* Gd3Co4Ge13 (Pm-3n): r2SCAN meta-GGA formation enthalpy -0.30 eV/atom
* Sc2CoIn8 (P4/mmm): r2SCAN meta-GGA formation enthalpy -0.29 eV/atom
* K3ThCl7 (Cm): r²SCAN+rVV10 formation enthalpy -2.44 eV/atom
* Cs2SrCd2S4 (C2/m): r²SCAN+rVV10 formation enthalpy -1.42 eV/atom
* Ca6Ga2NF (Fm-3m): r2SCAN meta-GGA formation enthalpy -1.14 eV/atom
* Cu10In7 (C2/m): r2SCAN meta-GGA formation enthalpy -0.05 eV/atom
* Rb3Tb2TmTe6 (C2/m): r²SCAN+rVV10 formation enthalpy -1.65 eV/atom
* BaTiSeS2 (P4/mmm): r2SCAN meta-GGA formation enthalpy -1.81 eV/atom
* MgNiSn3 (Cmmm): r2SCAN meta-GGA formation enthalpy 0.01 eV/atom
* Na2Sm2PaS6 (C2/m): r²SCAN+rVV10 formation enthalpy -2.02 eV/atom
* Tl2Ac2NpS6 (C2/m): r²SCAN+rVV10 formation enthalpy -1.72 eV/atom
* Ba6Au5Sn (Immm): r2SCAN meta-GGA formation enthalpy -0.75 eV/atom
* Ru2HfIn (Fm-3m): r2SCAN meta-GGA formation enthalpy -0.49 eV/atom
* K3Y2NpTe6 (C2/m): r²SCAN+rVV10 formation enthalpy -1.59 eV/atom
* YbS2 (P-1): r2SCAN meta-GGA formation enthalpy -1.65 eV/atom
* La3Ni7Cu2 (R-3m): r2SCAN meta-GGA formation enthalpy -0.25 eV/atom
* Y2Co3Si (R-3m): r2SCAN meta-GGA formation enthalpy -0.30 eV/atom
* Ti3NbIr2 (Cmmm): r2SCAN meta-GGA formation enthalpy -0.74 eV/atom
* B2 CoSi: r2SCAN meta-GGA formation enthalpy -0.33 eV/atom; vs experiment: CoSi (P213): formation enthalpy = -100 kJ/mol (298 K)
* Eu(CH3ON)2(HCO2)3 (C2): r2SCAN meta-GGA formation enthalpy -0.99 eV/atom
* HfCuZn11 (C2/m): r2SCAN meta-GGA formation enthalpy -0.13 eV/atom
* CaY3Rh8 (R3m): r2SCAN meta-GGA formation enthalpy -0.70 eV/atom
* LaY2Rh (Cmcm): r2SCAN meta-GGA formation enthalpy -0.47 eV/atom
* La6PdZn2 (P-62m): r2SCAN meta-GGA formation enthalpy -0.31 eV/atom